r²SCAN run on wurtzite boron phosphide, (112̄0) surface, slab thickness = 4.7 Å finished: surface energy per unit area = 1.8 J/m2